Within HSE06 ΔSCF on r2SCAN+rVV10 geometries, a surface Si atom (bonded to 3 Si, and to Ga of the adsorbate; 1.1 Å below the adsorbate-free surface's top heavy atom) beside reacted GaMe3 (split into C2H6Ga (on Si) and CH3 (on Si)) on adsorbate-free Si(111) (2×2) surface with adatoms and rest atoms (coverage 0.65 per nm²) (remark: its lab check passed, but had no case like this; the real surface's full reconstruction is left out; other products may be lower) is found to have a Si 2p3/2 BE (vs. E_vac of the adsorbate-free surface, one-point calibration to experiment) of 103.94 eV and a ΔEB(Si 2p3/2) relative to the substrate line of -0.17 eV.
A Si atom (bonded to 3 C and N; Si-C 1.86 to 1.88 Å, Si-N 1.88 Å) of intact adsorbed SiMe3(NHSiMe3) on bare (0001) β-Si3N4 (coverage 0.67 per nm²) was studied in PBEsol ΔSCF on r2SCAN+rVV10 geometries (remark: its lab check passed, but had no case like this; the surface is metastable, as it has a lower form; at best metastable, as a reacted form is lower), where its Si 2p3/2 BE (vs. E_vac of the adsorbate-free surface, one-point calibration to experiment) equals 106.85 eV and its ΔEB(Si 2p3/2) relative to the substrate line equals 0.13 eV.
A surface Si atom (bonded to 3 O, and to O of the adsorbate; 3.3 Å below the adsorbate-free surface's top heavy atom) beside adsorbed atomic O on amorphous SiO2 with 4.1 F atoms/nm² (coverage 0.69 per nm²) was studied in r2SCAN ΔSCF on r2SCAN+rVV10 geometries (remark: its lab check passed, but had no case like this; one small patch, and a learned potential made the glass; the surface is metastable, as it has a lower form; a bond of the surface opens), where its Si 2p3/2 BE (vs. E_vac of the adsorbate-free surface, one-point calibration to experiment) equals 109.33 eV, its ΔEB(Si 2p3/2) relative to the substrate line equals -0.18 eV, its initial-state Si 2p3/2 chemical shift referenced to the substrate signal equals -0.15 eV and its Si 2p3/2 core-level shift from the substrate line (final-state part only) equals -0.03 eV.
Within PBEsol ΔSCF on r2SCAN+rVV10 geometries, a surface Si atom (bonded to 2 Si and 4 Ti, and to Ti of the adsorbate; 0.1 Å below the adsorbate-free surface's top heavy atom) beside reacted Ti(NEtMe)4 (split into C9H24N3Ti (on Si and Ti) and C3H8N (on Ti)) on bare C54-phase TiSi2(001) (coverage 0.64 per nm²) (remark: its lab check passed, but had no case like this; the thin slab distorts; the surface is metastable, as it has a lower form; other products may be lower) is found to have a Si 2p3/2 core-level binding energy relative to EF (calibrated against one experimental peak) of 99.15 eV and a ΔEB(Si 2p3/2) relative to the substrate line of -0.01 eV.